compound	symmetry	case	functional	remark	result
CePdBi	F-43m, #216	-	PBE	-	highest spin magnetic moment among all atomic sites 0.909 μ_B
Cr2CO	P-6m2, #187	-	PBE	doubtful	N(E) within ~0.2 eV of E_F 0.792 states/eV per atom; mean Fermi speed 3.437 10⁵ m/s; G_Hill 148.1 GPa; E_Hill 379.8 GPa; elastic stiffness constant C11 491.7 GPa; elastic stiffness constant C12 155.0 GPa
HfVS4	C2/m	sheet, 1 layer	r²SCAN	-	WF 6.1 eV
Ti2CuAl	Cmmm, #65	v_Cu^0 defect, simulation box of 32 atoms	PBEsol	-	N(E) within ~0.4 eV of E_F 1.025 states/eV per atom